DFT results

K2AuSb (Cmcm) | r2SCAN+rVV10 | 11 component of the elastic stiffness tensor in Voigt notation: 42.6 GPa | 12 component of the elastic stiffness tensor in Voigt notation: 12.4 GPa | 13 component of the elastic stiffness tensor in Voigt notation: 5.6 GPa | 22 component of the elastic stiffness tensor in Voigt notation: 44.3 GPa | 23 component of the elastic stiffness tensor in Voigt notation: 22.6 GPa | 33 component of the elastic stiffness tensor in Voigt notation: 29.5 GPa
triclinic Sn$_4$Sr$_4$O$_{11}$ (P1, triclinic) | DFT-r2SCAN | 45 component of the elastic stiffness tensor in Voigt notation: 9.7 GPa | 46 component of the elastic stiffness tensor in Voigt notation: -1.9 GPa | 56 component of the elastic stiffness tensor in Voigt notation: 2.4 GPa